r2SCAN gives the Ru-O pair (Ru on Cu's site and interstitial O) in CuAl2 (I4/mcm) (θ phase structure, 96-site supercell, 3.82 Å apart, sharing 1 host neighbour, O beside 4 Al) a shortest O-Al distance of 1.91 Å.

r2SCAN predicts that O trapped at a vacancy of Ti in Ti2AlN (P63/mmc) (O next to 3 Al and 1 Ti) has a shortest O-Al distance of 1.84 Å, a shortest O-Ti distance of 2.10 Å, a distance of O from the nearest ideal Al site (an occupied one) of 1.72 Å and a distance of O from the nearest vacated Ti site of 2.3 Å.